Computed values

compound; space group; case; method; result
Sc₂WRh₉; P4/mmm; Ta atom occupying a Sc lattice site (TaSc), 1 of 8 replaced; hybrid DFT (HSE06); ΔE_sub -0.32 eV
Fe9Al2In10; C2; -; DFT (r2SCAN); magnetic moment 1.04 μ_B/atom